baddeleyite-type lutetium oxyfluoride by DFT (LDA) (remark: doubtful: it includes the strain energy of another functional's geometry) -> heat of formation -4.2 eV atom⁻¹